Within PBEsol + Landauer transport, interstitial O at the Σ3 (111)[1-10] symmetric tilt grain boundary in CsCl-type NiAl (3.52 solute atoms per nm²) (remark: the same calculation in r2SCAN missed its lab check on pure metals' clean boundaries; may not be converged) is found to have an additional specific resistance due to the solute of 0.184 fΩ m², a specific resistance of 0.863 fΩ m², a mean electron reflectance of 48.3 % and a ballistic Landauer conductance per unit area of 0.5601 ×10¹⁵ S/m².